Computed values

tetragonal Sr5B4TeO14 in P4/mnc; DFT-r2SCAN; ωLO,max: 1481 cm⁻¹
Mn(SO4)F in C2/c; r²SCAN+U (remark: has imaginary modes; without LO-TO splitting); top zone-centre optical mode: 1173 cm⁻¹
tetragonal Ba3HfS5 in I4/mcm; r²SCAN+rVV10 (remark: has imaginary modes; without LO-TO splitting); top zone-centre optical mode: 423 cm⁻¹
ZnSb2F12 in P-1, electrons; HSE06+SOC; Seebeck coefficient at 600 K and a carrier concentration of 1e+18 cm⁻³: -532 μV/K; Seebeck coefficient at 600 K and a carrier concentration of 1e+19 cm⁻³: -336 μV/K; Seebeck coefficient at 600 K and a carrier concentration of 1e+20 cm⁻³: -154 μV/K; Seebeck coefficient at 600 K and a carrier concentration of 1e+21 cm⁻³: -38 μV/K